With DD-PBE0 on HSE06 geometries, we obtain for an oxygen-for-nitrogen substitution complexed with an aluminum-site vacancy in wurtzite aluminum nitride [#186] (charge +1, spin 3/2, about Cs symmetry, nucleus: Al with 4 N at 1.87 to 1.88 Å, 1.88 Å from the atom with the most spin, mean of 2 alike, the higher in isotropic coupling's size of 2 such) (remark: a state with opposed spins is lower; the ground state is unsure; the sign means little, as η is near 1) a ²⁷Al quadrupolar coupling constant of -2.80 MHz.

Calculations on a fluorine-for-oxygen substitution in theta-aluminum oxide (charge 0, spin 1/2, on the O site with 3 Al at a mean 1.79 Å, about Cs symmetry, nucleus: Al with 6 O at 1.87 to 2.00 Å, 3.35 Å from the atom with the most spin, mean of 2 alike) with r2SCAN on HSE06 geometries (remark: this charge is never the stable one) yield a ²⁷Al quadrupolar coupling constant of -2.72 MHz and a local spin population from Voronoi analysis of 0.005 electrons.